DFT results

Task: estimate the r²SCAN on r²SCAN+rVV10 geometries result for a surface Ta atom (bonded to 5 N, and to Cl and W of the adsorbate; 0.4 Å below the adsorbate-free surface's top heavy atom; one of 2 alike) beside intact adsorbed WCl5 on bare cubic TaN(100), distorted (coverage 0.65 per nm²) (remark: the thin slab distorts; the surface is metastable, as it has a lower form).
Answer: Bader atomic charge q(Ta) in the electronic ground state 1.92 e and Bader charge on Ta in the core-hole state, including the charge of the hole 1.43 e

Q: What does r²SCAN on r²SCAN+rVV10 geometries give for a surface Ta atom (bonded to 10 Ta, and to S of the adsorbate; level with the adsorbate-free surface's top heavy atom; one of 3 alike) beside reacted H2S (split into S (on Ta) and 2 × H (on Ta)) on pristine tantalum (110) substrate (coverage 0.81 per nm²) (remark: other products may be lower)?
A: The Bader atomic charge q(Ta) in the electronic ground state is 0.22 e, the Bader charge on Ta in the core-hole state, including the charge of the hole is -0.49 e and the range (max − min) of Ta 4f7/2 shifts over like atoms in the initial-state approximation is 0.23 eV.

Task: estimate the r²SCAN result for an extra Ta atom in fluorosilicate glass (SiOF) with 7% F (charge 0, mean over cells' lowest sites) (remark: the glass is a bond-switching model).
Answer: Bader partial charge of tantalum 1.85 e and N↑ − N↓ 1 Bohr magnetons

Task: estimate the r²SCAN result for Ta diffusion by exchange with a vacancy in hexagonal HfB₂ [#191] (on Hf's site, paired with a vacancy of Hf).
Answer: Bader charge on Ta in the most stable configuration 1.51 e, magnetic moment of Ta in the lowest-energy state 0 Bohr magnetons, relaxation volume in the lowest-energy state -6.2 Å^3, closest Ta-B contact in the lowest-energy structure 2.46 Å and closest Ta-Hf contact in the lowest-energy structure 3.09 Å

Task: estimate the r²SCAN result for (111) cleavage through a layer of substitutional Ta on Co sites in cubic CoSi₂ [#225] (fluorite-type structure, 2.05 Ta per nm² or 1 per 4 primitive cells of the plane, neutral cell, cut between atomic planes 1.53 Å apart, with Si outermost on both sides, with Ta in the crystal before cleaving).
Answer: partial charge on tantalum from Bader analysis 0.80 e, closest Ta-Si contact 2.471 Å and out-of-plane expansion at the sheet 0.16 Å

Q: What does r²SCAN give for Ta diffusion by exchange with a vacancy in cubic IrAl [#221] (on Al's site, paired with a vacancy of Al)?
A: The QB(Ta, TS) from Bader charge analysis is 1.67 e, the μ(Ta) at the transition state is 0 Bohr magnetons, the relaxation volume at the saddle point is 8.2 Å^3, the d_min(Ta-Ir) at the TS is 2.32 Å and the d_min(Ta-Al) at the TS is 3.00 Å.

Q: What does r²SCAN on r²SCAN+rVV10 geometries give for a Ta atom (bonded to 4 N, and to Mo of the surface) of intact adsorbed Ta(NtBu)(NEt2)3 on pristine molybdenum (110) substrate (coverage 0.65 per nm²)?
A: The Bader atomic charge q(Ta) in the electronic ground state is 1.77 e, the Bader charge on Ta in the core-hole state, including the charge of the hole is 1.25 e and the number of electrons gained by the adsorbate on core-hole formation from Bader analysis, which overestimates the charge transfer is 1.22.

Task: estimate the r²SCAN result for one excess Ta atom in tetragonal W₂N [#141] (having taken the site of one W, which it pushed off).
Answer: partial charge on tantalum from Bader analysis 1.39 e, μ(Ta) 0 Bohr magnetons, V_rel 29.0 Å^3 and closest Ta-N contact 2.13 Å